Simulation summary

Sn impurity at the Σ7 (321)[-111] symmetric tilt grain boundary of face-centered cubic Rh, ground-state solute position, one solute per 0.81 nm² of boundary
functional: r2SCAN meta-GGA
shortest Sn-Rh distance from the solute: 2.55 Å
net atomic charge of the Sn solute (Bader): 0.89 e
Voronoi volume of the Sn solute: 16.0 Å^3